Relaxed structures from a DFT study of these cases:
- H2 adsorbed on amorphous HfO2 with 6.7 OH per nm², carrying the product of O-H* + CoCp2 → O-Co(C5H5)* + CpH
- the reaction Co(C5H5)* + H2 → CoH(C5H5)* + H* (with that H on an atom that held the fragment) on amorphous HfO2 with 6.7 OH per nm², carrying the product of O-H* + CoCp2 → O-Co(C5H5)* + CpH
- the reaction Co(C5H5)* + H2 → CoH* + CpH on amorphous HfO2 with 6.7 OH per nm², carrying the product of O-H* + CoCp2 → O-Co(C5H5)* + CpH

They can include metastable forms and reference structures, such as a clean host or a free molecule. Learned potentials proposed many of the starting structures, and made any amorphous part.

A slab (C5CoH18Hf28O63, net moment 1 μB), relaxed in r2SCAN+rVV10 with the first 49 atoms held:
115
Lattice="11.0452 0 0 -0.3012 10.8186 0 0 0 30" pbc="T T F"
H 3.936 6.808 6
O 4.147 7.473 6.655
H 0.503 1.544 7.021
H 2.618 3.776 7.005
O 1.034 0.885 7.479
O 1.971 3.436 7.627
H 6.892 8.544 7.691
O 1.544 9.102 7.87
O 9.528 8.735 8.066
Hf 3.057 7.979 8.209
H 4.377 10.627 8.22
O 2.018 6.307 8.3
O 4.565 9.685 8.312
O 6.901 8.257 8.61
Hf -0.088 9.996 8.559
O 10.165 4.413 8.75
Hf 2.333 1.742 8.914
O 4.261 1.958 8.916
Hf 1.026 4.792 8.981
H 6.879 6.044 8.958
O 9.872 0.572 9.287
O 6.962 5.309 9.578
O 7.571 2.533 9.751
Hf 8.725 8.243 9.782
O 1.72 0.124 9.932
Hf 5.617 9.168 10.042
O 1.548 3.061 10.13
Hf 8.717 4.309 10.109
O 3.958 7.954 10.117
Hf 5.618 2.347 10.356
O 9.403 6.454 10.389
O 10.53 9.066 10.431
O 5.564 0.263 10.567
Hf 8.797 1.012 10.78
O 7.66 9.826 10.836
O 0.983 5.385 10.872
O 5.046 4.194 10.951
O 6.887 7.56 10.973
O 9.74 2.813 11.216
Hf 6.206 5.764 11.69
O 1.466 8.172 11.661
Hf 0.733 10.249 11.7
Hf -0.152 6.857 11.828
Hf 0.517 3.438 11.92
O 7.726 4.499 11.956
O 4.279 2.079 12.061
O 6.846 1.814 12.203
Hf 3.387 7.977 12.179
O 5.192 9.052 12.168
O 9.953 0.158 12.268
O 0.978 1.477 12.339
O 4.177 6.115 12.333
O 2.795 10.177 12.548
Hf 5.151 0.301 12.644
O 10.3 5.043 12.605
Hf 7.399 8.708 12.732
Hf 4.029 3.993 12.785
O 9.42 8.089 12.794
O 2.083 3.881 13.145
O 6.759 6.892 13.462
O 6.699 10.46 13.478
Hf 7.482 3.132 13.606
O 5.787 4.277 13.606
O 0.461 9.902 13.734
O 0.4 6.871 13.931
Hf 10.79 1.059 13.991
O -0.074 3.158 14.228
O 3.027 8.107 14.246
O 8.869 1.738 14.264
O 4.436 0.152 14.53
Hf 10.227 5.161 14.591
O 8.281 4.71 14.806
Hf 10.177 8.6 14.759
O 7.965 8.775 14.822
Hf 2.271 10.097 14.762
H 5.782 4.955 14.872
O 3.203 5.186 14.99
Hf 7.916 0.138 15.129
O 1.569 1.222 15.068
O 6.573 1.871 15.074
Hf 1.851 3.313 15.136
O 3.895 2.853 15.196
Hf 7.417 6.732 15.357
Hf 1.949 6.796 15.375
O 9.636 10.525 15.397
O 9.455 6.849 15.642
O 0.754 5.052 15.83
O 5.847 5.4 15.803
O 1.01 8.604 15.877
Hf 4.955 1.359 16.124
Hf 4.214 4.557 16.719
O 3.122 10.711 16.713
O 6.252 10.693 16.688
H 8.507 2.941 16.84
O 6.494 7.774 16.848
H 6.157 9.744 16.918
H 5.629 7.416 17.071
O 2.361 3.55 17.215
O 3.093 6.437 17.161
O 5.109 2.83 17.504
H 2.513 10.792 17.453
H 1.68 4.109 17.606
C 8.31 3.165 17.88
H 8.66 5.363 17.975
H 2.999 6.826 18.033
C 8.362 4.445 18.462
Co 6.424 3.688 18.562
O 5.114 5.1 18.56
H 7.639 1.192 18.719
H 5.469 5.958 18.804
C 7.833 2.243 18.878
C 7.906 4.325 19.823
C 7.635 2.957 20.09
H 7.8 5.14 20.524
H 7.272 2.548 21.02

A slab (C5CoH18Hf28O63, net moment 1 μB), relaxed in r2SCAN+rVV10 with the first 49 atoms held:
115
Lattice="11.0452 0 0 -0.3012 10.8186 0 0 0 30" pbc="T T F"
H 3.936 6.808 6
O 4.147 7.473 6.655
H 0.503 1.544 7.021
H 2.618 3.776 7.005
O 1.034 0.885 7.479
O 1.971 3.436 7.627
H 6.892 8.544 7.691
O 1.544 9.102 7.87
O 9.528 8.735 8.066
Hf 3.057 7.979 8.209
H 4.377 10.627 8.22
O 2.018 6.307 8.3
O 4.565 9.685 8.312
O 6.901 8.257 8.61
Hf -0.088 9.996 8.559
O 10.165 4.413 8.75
Hf 2.333 1.742 8.914
O 4.261 1.958 8.916
Hf 1.026 4.792 8.981
H 6.879 6.044 8.958
O 9.872 0.572 9.287
O 6.962 5.309 9.578
O 7.571 2.533 9.751
Hf 8.725 8.243 9.782
O 1.72 0.124 9.932
Hf 5.617 9.168 10.042
O 1.548 3.061 10.13
Hf 8.717 4.309 10.109
O 3.958 7.954 10.117
Hf 5.618 2.347 10.356
O 9.403 6.454 10.389
O 10.53 9.066 10.431
O 5.564 0.263 10.567
Hf 8.797 1.012 10.78
O 7.66 9.826 10.836
O 0.983 5.385 10.872
O 5.046 4.194 10.951
O 6.887 7.56 10.973
O 9.74 2.813 11.216
Hf 6.206 5.764 11.69
O 1.466 8.172 11.661
Hf 0.733 10.249 11.7
Hf -0.152 6.857 11.828
Hf 0.517 3.438 11.92
O 7.726 4.499 11.956
O 4.279 2.079 12.061
O 6.846 1.814 12.203
Hf 3.387 7.977 12.179
O 5.192 9.052 12.168
O 9.963 0.165 12.262
O 0.986 1.481 12.344
O 4.175 6.12 12.334
Hf 5.149 0.299 12.643
O 10.294 5.044 12.598
O 2.795 10.186 12.552
Hf 7.389 8.689 12.746
Hf 4.027 3.983 12.792
O 9.416 8.099 12.816
O 2.074 3.916 13.139
O 6.771 6.881 13.453
O 6.705 10.456 13.482
Hf 7.486 3.138 13.591
O 5.8 4.29 13.575
O 0.46 9.911 13.736
O 0.415 6.869 13.921
Hf 10.788 1.061 13.988
O -0.073 3.158 14.218
O 8.865 1.737 14.266
O 3.023 8.124 14.253
O 4.452 0.145 14.536
Hf 10.252 5.159 14.583
O 8.296 4.721 14.817
H 5.729 5.049 14.78
Hf 10.179 8.608 14.764
Hf 2.275 10.11 14.762
O 7.914 8.745 14.881
O 3.193 5.225 14.988
Hf 7.894 0.149 15.133
O 1.564 1.231 15.072
O 6.569 1.887 15.06
O 3.897 2.878 15.072
Hf 1.858 3.326 15.124
Hf 7.477 6.671 15.371
Hf 1.942 6.81 15.383
O 9.611 10.519 15.389
O 9.51 6.844 15.637
O 5.802 5.492 15.706
O 0.761 5.043 15.83
O 1 8.629 15.874
Hf 4.919 1.445 16.084
Hf 4.229 4.665 16.721
O 3.125 10.772 16.715
O 6.219 10.772 16.714
H 8.574 2.789 16.87
H 5.981 9.887 17.019
O 2.414 3.546 17.185
O 3.011 6.434 17.196
O 6.919 7.331 17.225
H 2.805 0.069 17.44
O 5.111 2.926 17.457
H 1.728 4.085 17.597
H 7.545 7.873 17.713
C 8.348 3.087 17.885
H 8.839 5.259 17.867
H 3.129 6.94 18.002
H 5.868 6.133 18.178
C 8.467 4.393 18.395
O 5.326 5.336 18.361
Co 6.482 3.786 18.46
H 7.501 1.223 18.804
C 7.767 2.264 18.913
C 7.957 4.386 19.742
C 7.578 3.061 20.075
H 7.87 5.25 20.384
H 7.149 2.735 21.01

A slab (CoH14Hf28O63, net moment 1 μB), relaxed in r2SCAN+rVV10 with the first 49 atoms held:
106
Lattice="11.0452 0 0 -0.3012 10.8186 0 0 0 30" pbc="T T F"
H 3.936 6.808 6
O 4.147 7.473 6.655
H 0.503 1.544 7.021
H 2.618 3.776 7.005
O 1.034 0.885 7.479
O 1.971 3.436 7.627
H 6.892 8.544 7.691
O 1.544 9.102 7.87
O 9.528 8.735 8.066
Hf 3.057 7.979 8.209
H 4.377 10.627 8.22
O 2.018 6.307 8.3
O 4.565 9.685 8.312
O 6.901 8.257 8.61
Hf -0.088 9.996 8.559
O 10.165 4.413 8.75
Hf 2.333 1.742 8.914
O 4.261 1.958 8.916
Hf 1.026 4.792 8.981
H 6.879 6.044 8.958
O 9.872 0.572 9.287
O 6.962 5.309 9.578
O 7.571 2.533 9.751
Hf 8.725 8.243 9.782
O 1.72 0.124 9.932
Hf 5.617 9.168 10.042
O 1.548 3.061 10.13
Hf 8.717 4.309 10.109
O 3.958 7.954 10.117
Hf 5.618 2.347 10.356
O 9.403 6.454 10.389
O 10.53 9.066 10.431
O 5.564 0.263 10.567
Hf 8.797 1.012 10.78
O 7.66 9.826 10.836
O 0.983 5.385 10.872
O 5.046 4.194 10.951
O 6.887 7.56 10.973
O 9.74 2.813 11.216
Hf 6.206 5.764 11.69
O 1.466 8.172 11.661
Hf 0.733 10.249 11.7
Hf -0.152 6.857 11.828
Hf 0.517 3.438 11.92
O 7.726 4.499 11.956
O 4.279 2.079 12.061
O 6.846 1.814 12.203
Hf 3.387 7.977 12.179
O 5.192 9.052 12.168
O 9.957 0.157 12.263
O 0.981 1.476 12.339
O 4.176 6.113 12.334
O 2.796 10.174 12.547
Hf 5.152 0.301 12.642
O 10.297 5.04 12.598
Hf 7.39 8.703 12.737
Hf 4.035 3.997 12.787
O 9.414 8.089 12.792
O 2.089 3.88 13.149
O 6.745 6.889 13.466
O 6.694 10.458 13.483
Hf 7.477 3.127 13.614
O 5.782 4.271 13.634
O 0.457 9.899 13.732
O 0.401 6.867 13.919
Hf 10.784 1.056 13.985
O -0.075 3.152 14.216
O 3.026 8.107 14.242
O 8.864 1.73 14.256
O 4.423 0.162 14.527
Hf 10.226 5.154 14.582
O 8.28 4.709 14.805
Hf 10.168 8.598 14.753
O 7.958 8.767 14.824
Hf 2.264 10.091 14.76
H 5.808 4.912 14.954
O 3.215 5.187 15.001
Hf 7.914 0.134 15.135
O 1.564 1.218 15.068
O 6.566 1.864 15.08
Hf 1.848 3.301 15.134
O 3.892 2.853 15.232
Hf 7.43 6.713 15.362
Hf 1.941 6.796 15.363
O 9.633 10.52 15.392
O 9.464 6.842 15.622
O 0.755 5.046 15.814
O 5.877 5.355 15.884
O 1.005 8.598 15.87
Hf 4.953 1.329 16.126
Hf 4.181 4.562 16.73
O 3.12 10.685 16.708
O 6.242 10.685 16.683
O 6.609 7.749 16.895
H 6.16 9.748 16.953
O 2.331 3.55 17.217
O 3.054 6.439 17.154
H 5.931 7.287 17.394
O 5.06 2.796 17.528
H 2.534 10.745 17.467
H 1.655 4.123 17.595
H 2.933 6.84 18.016
O 4.841 5.036 18.709
Co 5.518 3.299 19.242
H 4.941 5.854 19.196
H 5.52 2.026 20.075

A slab (CoH14Hf28O63, net moment 3 μB), relaxed in r2SCAN+rVV10 with the first 49 atoms held:
106
Lattice="11.0452 0 0 -0.3012 10.8186 0 0 0 30" pbc="T T F"
H 3.936 6.808 6
O 4.147 7.473 6.655
H 0.503 1.544 7.021
H 2.618 3.776 7.005
O 1.034 0.885 7.479
O 1.971 3.436 7.627
H 6.892 8.544 7.691
O 1.544 9.102 7.87
O 9.528 8.735 8.066
Hf 3.057 7.979 8.209
H 4.377 10.627 8.22
O 2.018 6.307 8.3
O 4.565 9.685 8.312
O 6.901 8.257 8.61
Hf -0.088 9.996 8.559
O 10.165 4.413 8.75
Hf 2.333 1.742 8.914
O 4.261 1.958 8.916
Hf 1.026 4.792 8.981
H 6.879 6.044 8.958
O 9.872 0.572 9.287
O 6.962 5.309 9.578
O 7.571 2.533 9.751
Hf 8.725 8.243 9.782
O 1.72 0.124 9.932
Hf 5.617 9.168 10.042
O 1.548 3.061 10.13
Hf 8.717 4.309 10.109
O 3.958 7.954 10.117
Hf 5.618 2.347 10.356
O 9.403 6.454 10.389
O 10.53 9.066 10.431
O 5.564 0.263 10.567
Hf 8.797 1.012 10.78
O 7.66 9.826 10.836
O 0.983 5.385 10.872
O 5.046 4.194 10.951
O 6.887 7.56 10.973
O 9.74 2.813 11.216
Hf 6.206 5.764 11.69
O 1.466 8.172 11.661
Hf 0.733 10.249 11.7
Hf -0.152 6.857 11.828
Hf 0.517 3.438 11.92
O 7.726 4.499 11.956
O 4.279 2.079 12.061
O 6.846 1.814 12.203
Hf 3.387 7.977 12.179
O 5.192 9.052 12.168
O 9.958 0.158 12.262
O 0.982 1.476 12.339
O 4.176 6.113 12.335
O 2.796 10.175 12.548
Hf 5.151 0.301 12.642
O 10.296 5.04 12.596
Hf 7.389 8.701 12.739
Hf 4.035 3.996 12.787
O 9.414 8.09 12.794
O 2.088 3.885 13.149
O 6.744 6.889 13.467
O 6.694 10.458 13.484
Hf 7.48 3.127 13.611
O 5.784 4.27 13.627
O 0.458 9.901 13.733
O 0.402 6.867 13.918
Hf 10.784 1.056 13.985
O -0.076 3.152 14.215
O 3.026 8.109 14.243
O 8.863 1.728 14.257
O 4.426 0.163 14.527
Hf 10.228 5.154 14.58
O 8.283 4.706 14.807
Hf 10.167 8.599 14.754
O 7.952 8.765 14.828
Hf 2.266 10.094 14.759
H 5.812 4.907 14.944
O 3.213 5.193 15.004
Hf 7.911 0.134 15.137
O 1.564 1.221 15.069
O 6.569 1.868 15.081
Hf 1.847 3.304 15.133
O 3.893 2.862 15.219
Hf 7.434 6.708 15.365
Hf 1.938 6.799 15.363
O 9.631 10.52 15.392
O 9.469 6.841 15.619
O 0.754 5.044 15.814
O 5.881 5.348 15.874
O 1.005 8.601 15.871
Hf 4.948 1.35 16.122
Hf 4.185 4.572 16.729
O 3.118 10.7 16.71
O 6.243 10.699 16.695
O 6.657 7.715 16.932
H 6.155 9.768 16.976
O 2.337 3.552 17.217
O 3.031 6.43 17.161
O 5.067 2.802 17.535
H 6.067 7.216 17.504
H 2.517 10.768 17.457
H 1.66 4.13 17.588
H 2.947 6.884 18.001
O 4.906 5.095 18.667
Co 5.603 3.359 19.261
H 4.761 5.832 19.261
H 5.665 2.76 20.685

A slab (CoH14Hf28O63, net moment 3 μB), relaxed in r2SCAN+rVV10 with the first 49 atoms held:
106
Lattice="11.0452 0 0 -0.3012 10.8186 0 0 0 30" pbc="T T F"
H 3.936 6.808 6
O 4.146 7.474 6.655
H 0.503 1.544 7.021
H 2.618 3.776 7.005
O 1.034 0.885 7.479
O 1.971 3.436 7.627
H 6.892 8.544 7.691
O 1.544 9.102 7.87
O 9.528 8.735 8.066
Hf 3.057 7.979 8.209
H 4.377 10.627 8.22
O 2.018 6.307 8.3
O 4.565 9.685 8.312
O 6.901 8.256 8.61
Hf -0.088 9.996 8.558
O 10.165 4.413 8.75
Hf 2.333 1.742 8.914
O 4.261 1.958 8.916
Hf 1.026 4.792 8.981
H 6.879 6.044 8.958
O 9.872 0.572 9.287
O 6.962 5.309 9.578
O 7.57 2.533 9.751
Hf 8.725 8.243 9.782
O 1.72 0.124 9.932
Hf 5.617 9.168 10.042
O 1.548 3.061 10.13
Hf 8.717 4.309 10.109
O 3.958 7.954 10.117
Hf 5.618 2.347 10.356
O 9.403 6.454 10.39
O 10.53 9.066 10.431
O 5.564 0.263 10.567
Hf 8.797 1.012 10.78
O 7.66 9.826 10.836
O 0.983 5.385 10.872
O 5.046 4.194 10.951
O 6.887 7.56 10.973
O 9.74 2.813 11.216
Hf 6.206 5.764 11.69
O 1.466 8.172 11.661
Hf 0.732 10.249 11.7
Hf -0.152 6.857 11.828
Hf 0.517 3.438 11.92
O 7.726 4.499 11.956
O 4.279 2.08 12.061
O 6.846 1.814 12.203
Hf 3.387 7.977 12.179
O 5.192 9.052 12.168
O 9.961 0.158 12.26
O 0.984 1.477 12.34
O 4.174 6.112 12.331
O 2.796 10.176 12.549
Hf 5.153 0.301 12.643
O 10.296 5.04 12.596
Hf 7.387 8.699 12.742
Hf 4.034 3.995 12.785
O 9.413 8.091 12.795
O 2.087 3.885 13.15
O 6.742 6.888 13.468
O 6.694 10.458 13.487
Hf 7.482 3.126 13.61
O 5.784 4.268 13.624
O 0.459 9.902 13.733
O 0.403 6.868 13.915
Hf 10.784 1.056 13.984
O -0.076 3.151 14.214
O 3.026 8.112 14.244
O 8.863 1.726 14.254
O 4.426 0.168 14.529
Hf 10.228 5.153 14.58
O 8.284 4.707 14.805
Hf 10.166 8.6 14.753
O 7.949 8.763 14.832
Hf 2.267 10.097 14.758
H 5.816 4.901 14.931
O 3.21 5.196 15.002
Hf 7.911 0.135 15.139
O 1.563 1.222 15.071
O 6.57 1.87 15.08
Hf 1.847 3.305 15.134
O 3.892 2.866 15.218
Hf 7.438 6.703 15.37
Hf 1.935 6.803 15.361
O 9.63 10.519 15.391
O 9.474 6.841 15.616
O 0.756 5.044 15.812
O 5.883 5.341 15.865
O 1.006 8.604 15.87
Hf 4.951 1.357 16.122
Hf 4.187 4.584 16.72
O 3.117 10.707 16.712
O 6.236 10.7 16.693
O 6.687 7.687 16.958
H 6.148 9.773 16.985
O 2.341 3.561 17.221
O 3.021 6.43 17.164
H 2.502 10.791 17.447
O 5.067 2.813 17.533
H 1.659 4.144 17.576
H 6.165 7.167 17.578
H 3.022 6.965 17.959
O 4.977 5.157 18.633
Co 5.853 3.471 19.12
H 4.646 5.779 19.281
H 7.124 3.051 19.904

A slab (C5CoH18Hf28O63, net moment 1 μB), relaxed in r2SCAN+rVV10 with the first 49 atoms held:
115
Lattice="11.0452 0 0 -0.3012 10.8186 0 0 0 30" pbc="T T F"
H 3.936 6.808 6
O 4.147 7.473 6.655
H 0.503 1.544 7.021
H 2.618 3.776 7.005
O 1.034 0.885 7.479
O 1.971 3.436 7.627
H 6.892 8.544 7.691
O 1.544 9.102 7.87
O 9.528 8.735 8.066
Hf 3.057 7.979 8.209
H 4.377 10.627 8.22
O 2.018 6.307 8.3
O 4.565 9.685 8.312
O 6.901 8.257 8.61
Hf -0.088 9.996 8.559
O 10.165 4.413 8.75
Hf 2.333 1.742 8.914
O 4.261 1.958 8.916
Hf 1.026 4.792 8.981
H 6.879 6.044 8.958
O 9.872 0.572 9.287
O 6.962 5.309 9.578
O 7.571 2.533 9.751
Hf 8.725 8.243 9.782
O 1.72 0.124 9.932
Hf 5.617 9.168 10.042
O 1.548 3.061 10.13
Hf 8.717 4.309 10.109
O 3.958 7.954 10.117
Hf 5.618 2.347 10.356
O 9.403 6.454 10.389
O 10.53 9.066 10.431
O 5.564 0.263 10.567
Hf 8.797 1.012 10.78
O 7.66 9.826 10.836
O 0.983 5.385 10.872
O 5.046 4.194 10.951
O 6.887 7.56 10.973
O 9.74 2.813 11.216
Hf 6.206 5.764 11.69
O 1.466 8.172 11.661
Hf 0.733 10.249 11.7
Hf -0.152 6.857 11.828
Hf 0.517 3.438 11.92
O 7.726 4.499 11.956
O 4.279 2.079 12.061
O 6.846 1.814 12.203
Hf 3.387 7.977 12.179
O 5.192 9.052 12.168
O 9.953 0.158 12.268
O 0.978 1.476 12.339
O 4.177 6.115 12.333
O 2.795 10.176 12.548
Hf 5.15 0.301 12.644
O 10.301 5.042 12.605
Hf 7.398 8.708 12.732
Hf 4.029 3.994 12.783
O 9.42 8.089 12.794
O 2.083 3.88 13.145
O 6.758 6.891 13.462
O 6.698 10.46 13.478
Hf 7.482 3.131 13.607
O 5.786 4.275 13.606
O 0.461 9.902 13.734
O 0.4 6.871 13.931
Hf 10.79 1.059 13.991
O -0.074 3.158 14.229
O 3.027 8.107 14.246
O 8.869 1.738 14.263
O 4.435 0.153 14.53
Hf 10.227 5.161 14.591
O 8.281 4.71 14.806
Hf 10.177 8.6 14.758
O 7.965 8.775 14.822
Hf 2.271 10.097 14.763
H 5.781 4.954 14.873
O 3.203 5.184 14.99
Hf 7.916 0.138 15.129
O 1.569 1.222 15.068
O 6.573 1.87 15.076
Hf 1.851 3.314 15.138
O 3.895 2.852 15.203
Hf 7.417 6.731 15.357
Hf 1.95 6.795 15.376
O 9.636 10.524 15.397
O 9.454 6.849 15.642
O 0.754 5.053 15.83
O 5.847 5.399 15.804
O 1.01 8.604 15.877
Hf 4.956 1.356 16.126
Hf 4.215 4.553 16.721
O 3.122 10.708 16.714
O 6.252 10.689 16.687
H 8.513 2.962 16.839
O 6.491 7.774 16.847
H 6.159 9.739 16.915
H 5.625 7.417 17.066
O 2.359 3.552 17.217
O 3.094 6.436 17.16
O 5.108 2.826 17.508
H 2.515 10.787 17.455
H 1.679 4.112 17.607
C 8.313 3.174 17.88
H 8.651 5.373 18
H 3.002 6.825 18.032
C 8.358 4.448 18.477
Co 6.423 3.684 18.565
O 5.116 5.097 18.56
H 7.647 1.191 18.696
H 5.474 5.955 18.801
C 7.836 2.24 18.867
C 7.901 4.31 19.837
C 7.635 2.939 20.087
H 7.791 5.117 20.546
H 7.272 2.519 21.012

A slab (C5CoH20Hf28O63, net moment 1 μB), relaxed in r2SCAN+rVV10 with the first 49 atoms held:
117
Lattice="11.0452 0 0 -0.3012 10.8186 0 0 0 30" pbc="T T F"
H 3.936 6.808 6
O 4.146 7.474 6.655
H 0.503 1.544 7.021
H 2.618 3.776 7.005
O 1.034 0.885 7.479
O 1.971 3.436 7.627
H 6.892 8.544 7.691
O 1.544 9.102 7.87
O 9.528 8.735 8.066
Hf 3.057 7.979 8.209
H 4.377 10.627 8.22
O 2.018 6.307 8.3
O 4.565 9.685 8.312
O 6.901 8.256 8.61
Hf -0.088 9.996 8.558
O 10.165 4.413 8.75
Hf 2.333 1.742 8.914
O 4.261 1.958 8.916
Hf 1.026 4.792 8.981
H 6.879 6.044 8.958
O 9.872 0.572 9.287
O 6.962 5.309 9.578
O 7.57 2.533 9.751
Hf 8.725 8.243 9.782
O 1.72 0.124 9.932
Hf 5.617 9.168 10.042
O 1.548 3.061 10.13
Hf 8.717 4.309 10.109
O 3.958 7.954 10.117
Hf 5.618 2.347 10.356
O 9.403 6.454 10.39
O 10.53 9.066 10.431
O 5.564 0.263 10.567
Hf 8.797 1.012 10.78
O 7.66 9.826 10.836
O 0.983 5.385 10.872
O 5.046 4.194 10.951
O 6.887 7.56 10.973
O 9.74 2.813 11.216
Hf 6.206 5.764 11.69
O 1.466 8.172 11.661
Hf 0.732 10.249 11.7
Hf -0.152 6.857 11.828
Hf 0.517 3.438 11.92
O 7.726 4.499 11.956
O 4.279 2.08 12.061
O 6.846 1.814 12.203
Hf 3.387 7.977 12.179
O 5.192 9.052 12.168
O 9.956 0.161 12.263
O 0.98 1.476 12.338
O 4.172 6.112 12.329
O 2.797 10.175 12.55
Hf 5.155 0.299 12.636
O 10.295 5.036 12.593
Hf 7.383 8.697 12.746
Hf 4.025 4.002 12.762
O 9.412 8.091 12.783
O 2.088 3.872 13.162
O 6.74 6.888 13.478
O 6.684 10.461 13.493
Hf 7.474 3.127 13.613
O 5.767 4.25 13.614
O 0.454 9.901 13.729
O 0.398 6.866 13.912
Hf 10.785 1.06 13.988
O -0.077 3.151 14.222
O 3.021 8.105 14.241
O 8.856 1.725 14.26
O 4.426 0.159 14.53
Hf 10.217 5.147 14.576
Hf 10.155 8.597 14.743
O 8.275 4.696 14.813
O 7.955 8.774 14.812
Hf 2.251 10.083 14.76
H 5.773 4.92 14.911
O 3.201 5.192 15.022
Hf 7.917 0.127 15.144
O 1.568 1.221 15.067
O 6.563 1.871 15.101
Hf 1.847 3.315 15.158
O 3.893 2.857 15.307
Hf 7.42 6.704 15.405
Hf 1.925 6.797 15.363
O 9.634 10.52 15.393
O 9.467 6.841 15.602
O 0.743 5.048 15.811
O 5.847 5.355 15.837
O 1.001 8.606 15.864
Hf 4.936 1.313 16.102
O 3.111 10.676 16.709
O 6.246 10.697 16.707
Hf 4.179 4.619 16.767
O 6.754 7.754 16.965
H 6.185 9.767 17.007
H 7.891 3.36 17.056
O 2.335 3.574 17.239
O 2.983 6.435 17.182
H 2.509 10.742 17.456
O 5.037 2.797 17.588
H 1.652 4.12 17.644
H 9.312 5.587 17.621
H 6.712 7.311 17.835
C 8.102 3.747 18.043
H 2.908 6.932 17.999
H 5.626 2.972 18.336
C 8.819 4.932 18.326
O 5.016 5.248 18.587
H 4.797 6.134 18.883
Co 6.887 5.17 19.085
C 7.652 3.187 19.282
H 7.139 2.242 19.404
H 6.788 6.612 19.489
C 8.779 5.125 19.751
C 8.093 4.026 20.34
H 9.22 5.952 20.284
H 7.921 3.873 21.394
